First-principles data

wurtzite GaN with Mg on 8.33% of the cation sites and Hf on 8.33% of the cation sites, (0001) film at -2% biaxial strain, one quasi-random Ga40Mg4Hf4N48 cell, single domain | r²SCAN+rVV10 (remark: this method missed its lab check) | out-of-plane d<sub>33</sub>,f of a substrate-clamped film: 2.42 pm/V
wurtzite AlN doped with O (6.25% of anion sites), charge-compensated by cation vacancies (2.08% of cation sites), (0001) film at 0% biaxial strain, Al47N45O3 cell, single domain | PBEsol (remark: the same calculation in r2SCAN+rVV10 missed its lab check) | out-of-plane d<sub>33</sub>,f of a substrate-clamped film: 4.63 pm/V
wurtzite-structure Al<sub>0.67</sub>Sc<sub>0.33</sub>N with 16.7% of its cation sites occupied by B, (0001) film, +2% biaxial strain, one Al<sub>24</sub>Sc<sub>16</sub>B<sub>8</sub>N<sub>48</sub> SQS, single-domain | r²SCAN+rVV10 (remark: this method missed its lab check) | out-of-plane d<sub>33</sub>,f of a substrate-clamped film: 17.12 pm/V
wurtzite-structure AlN with 4.17% of its cation sites occupied by B, (0001) film, -3% biaxial strain, one Al<sub>46</sub>B<sub>2</sub>N<sub>48</sub> SQS, single-domain | LDA (remark: the same calculation in r2SCAN+rVV10 missed its lab check) | out-of-plane d<sub>33</sub>,f of a substrate-clamped film: 2.29 pm/V